Compound & Space group & Case & Method & Result \\
\hline
LaB6 (lanthanum hexaboride) & Pm-3m & - & DFT-PBE & density of states within about 0.2 eV of the Fermi energy 0.135 states/eV per atom \\
CuRuNb2 & P4/mmm & uniaxially strained by -2% along [001] & DFT-PBEsol & density of states within about 0.2 eV of the Fermi energy 0.799 states/eV per atom; mean Fermi velocity ⟨vF⟩ 3.062 10⁵ m/s; strain energy 1.947 meV per atom; σ (uniaxial, tension positive) -2.113 GPa \\